| Compound | Space group | Functional | Elastic Debye temperature [K] |
|---|---|---|---|
| monoclinic CaPbSn2TeS3 | C2/m | MACE-MPA-0 (machine-learned potential) | 226.5 |
| Ti3Mo2C5 | C2/m | PET-OMAD-S (machine-learned potential) | 724.2 |
| Pd4Se5S3 | R3 | MACE-MPA-0 (machine-learned potential) | 230.2 |
| trigonal In5AlN3As3 | P31m | PET-OMAD-S (machine-learned potential) | 235.2 |